{"compound": "PbZnCd2Se2Te2", "space_group": "Cm, No. 8", "method": "OFR2", "formation energy referenced to the Cm phases of PbCd3Se2Te2 and PbZn3Se2Te2 [meV/atom]": -8.810}